Calculated properties

Calculations on hexagonal magnesium scandium gold silicide MgScAu2Si2 (space group #187) with PBEsol yield a D(E) averaged from about 0.4 eV below to about 0.4 eV above E_F of 0.303 states/eV per atom.